{"compound": "gas-phase dissociative ionization e⁻ + MoCpCl2 → MoCl2 + Cp⁺ + 2 e⁻", "method": "r2SCAN-D4//ωB97X-D3(BJ)", "remark": "not checked against measurements", "thermochemical threshold Eth(0 K) [eV]": 11.86}
{"compound": "a-InGaZnO (In:Ga:Zn = 2:1:2)", "system": "Zn atom (bonded to 4 O and 1 H; to 4 O without the defect; 1.94 Å from the defect) at interstitial H (charge -1; as H on metal; nearest metals Zn at 1.5 Å, Zn at 1.9 Å, Zn at 2.3 Å, In at 2.7 Å and Zn at 3.3 Å)", "method": "DFT (r2SCAN)", "remark": "such values missed their lab check; a learned potential made the glass; usually not the lowest form at this charge; includes a lasting rearrangement of the glass", "zinc-67 quadrupolar coupling C_Q [MHz]": -18.1, "electric field gradient asymmetry parameter": 0.40}
{"compound": "monoclinic hafnium dioxide", "system": "interstitial Li atom (Liᵢ), charge 0, spin 1/2, about C1 symmetry, nucleus: Hf with 7 O at 2.05 to 2.26 Å and 1 Li at 2.43 Å, with the most spin", "method": "DD-PBE0 on HSE06 geometries", "remark": "hardly checked against measurements for such a metal; this charge is never the stable one; the orbital term is left out, and may be large; the isotropic part lacks core polarization", "¹⁷⁷Hf Fermi contact hyperfine interaction [MHz]": -9.88, "¹⁷⁷Hf anisotropic hyperfine parameter b (A∥ = a + 2b) [MHz]": 8.09}
{"compound": "InP (indium(III) phosphide)", "space_group": "P6₃mc", "system": "I2 stacking fault on (0001), periodic images 48 Å apart", "method": "TASK on r2SCAN geometries", "remark": "not checked against measurements; a shift away from the gap comes only from the repetition", "calculated band gap reduction [eV]": 0.019, "valence band maximum relative to that of the perfect crystal [eV]": -0.003, "conduction band minimum relative to that of the pristine bulk [eV]": -0.022}
{"compound": "substitutional nitrogen impurity (N_O) in low-density (4.75 g cm⁻³) amorphous InGaZnO₄", "system": "O site, pre-defect bonds to In of 2.11/2.14/2.26 Å, EF = EC, vs. ½N₂ and ½O₂", "method": "HISS", "remark": "a learned potential made the glass; not checked against measurements, and a related check on crystals missed; one site in one model", "energy required to form the defect in charge state +1 [eV]": 6.16, "energy required to form the defect in charge state -1 [eV]": 3.90}
{"compound": "(100)-oriented Si (2×1 reconstruction, starting termination of one H per dimer atom, subsequent HF uptake of 1.7 nm⁻²)", "system": "recoil ejection of F from the surface, F coordinated to 1 Si of the surface and sitting 0.13 Å below the top atom, one run after a 7.781 eV kick straight out along the normal, lateral cell area 1.18 nm², 0 K", "method": "r2SCAN molecular dynamics", "potential energy gain after 6.26 fs [eV]": 1.37, "potential energy gain after 13.45 fs [eV]": 3.00, "potential energy gain after 20.51 fs [eV]": 4.04, "potential energy gain after 31.01 fs [eV]": 5.13, "potential energy gain after 43.01 fs [eV]": 5.90, "potential energy gain after 58.01 fs [eV]": 6.30}
{"compound": "WC-type molybdenum phosphide", "method": "DFT (r2SCAN)", "remark": "not checked against measurements", "ballistic conductance per unit area across the (0001) plane [×10¹⁵ S/m²]": 0.738, "ballistic conductance per unit area across the (101̄0) plane [×10¹⁵ S/m²]": 0.594, "ballistic conductance per unit area across the (112̄0) plane [×10¹⁵ S/m²]": 0.601, "ballistic conductance per unit area across the (101̄1) plane [×10¹⁵ S/m²]": 0.684, "mean ballistic G/A, averaged over all planes [×10¹⁵ S/m²]": 0.659}
{"compound": "Si–C cleavage reaction SiF₃–CH₃ + H2O in aqueous solution (ethylenediamine-assisted, cluster model of low-k OSG)", "system": "3 added explicit waters, c(etchant) = 1 mol/L, along the associative path", "method": "B3LYP-D4/C-PCM", "remark": "this method missed its lab check", "ΔG at 25 °C from the lower to the upper of the two points defining the ωB97M-V barrier [kJ mol⁻¹]": 154.8}
{"compound": "a-InGaZnO (In:Ga:Zn = 2:1:1)", "system": "O atom (bonded to 1 In and 2 Ga at 1.84 to 2.19 Å), melt-quench model no. 6, without defects", "method": "r2SCAN with semicore states", "remark": "such values missed their lab check; a learned potential made the glass", "¹⁷O quadrupolar coupling constant C_Q [MHz]": 5.13}
{"compound": "oxygen vacancy (V_O) close to the interface between amorphous Al₂O₃ and amorphous InGaZnO₄", "system": "0.7 Å into the amorphous InGaZnO4 from interface 2, total charge +2, reaction: H in the O vacancy + H on a nearby anion → the vacancy + H2", "method": "HISS", "remark": "one path at one site in one model; may include a change elsewhere in the stack; not checked against measurements", "activation energy of the forward reaction [eV]": 1.31, "activation energy of the reverse reaction [eV]": 0.38, "reaction energy [eV]": 0.93}
{"compound": "bare Ru(0001)", "system": "reaction Ru(EtCp)(NC4H4) → Ru(EtCp)* + NC4H4* (Ru(EtCp)(NC4H4) = (ethylcyclopentadienyl)(pyrrolyl)ruthenium) at a full inhibitor layer of acetylacetone (enol) (bound by Hacac → C5H7O2* + ½ H2; 2.5 per nm²), 1.57 nm² cell, gas at 10 Pa", "method": "transition-state theory on r2SCAN+rVV10", "remark": "not checked against measurements; an unconfirmed saddle; the inhibitors move aside, over an unknown barrier; the top may be a constrained point on the way into the layer; with estimated vibrations", "log10 of the frequency factor for reaction of the adsorbed molecule in s⁻¹ at 250 °C": 12.9, "log10 k_fwd (k_fwd in s⁻¹, adsorbed reactant) at 250 °C": -4.2}
{"compound": "β-phase Si₃N₄ (0001) surface functionalized with NH₂ at 6.0 groups/nm² and NH at 6.0 groups/nm²", "system": "etch step (*N)2(*NH)SiF + HF(g) → (*N)2SiF2···*NH2 (HF adding across the Si-N back bond (to *NH); biaxially strained by -4%), A_cell = 1.38 nm²", "method": "r2SCAN+rVV10", "length of the new silicon–fluorine bond in the reaction product [Å]": 1.70, "length of the new nitrogen–hydrogen bond in the reaction product [Å]": 1.04}